Computed values

At the r²SCAN+rVV10 level, an Au adatom on Ir(100) shows a shortest adatom–Ir bond length at the global-minimum site of 2.71 Å, an adatom height at the lowest-energy site, relative to the outermost atom of the clean surface of 1.88 Å, a Bader charge at the most stable site of -0.11 e and a Hirshfeld spin moment (absolute value) of the adsorbed atom at its global-minimum adsorption site of 0.00 μ_B.